Calculated properties

Formula, Functional, Result
CdP₂(100)/AlInP₂(112) [zincblende (110)] heterointerface, r2SCAN+rVV10 with HSE06 band edges, valence band offset (film relative to the substrate) -0.02 eV; conduction band offset (film relative to the substrate) -0.09 eV
Sr₃SiO₅(101) with a P(010) overlayer, r2SCAN+rVV10, work of interfacial separation 0.72 J m-2; shortest interfacial contact distance 1.62 angstrom; interface dipole 1.62 eV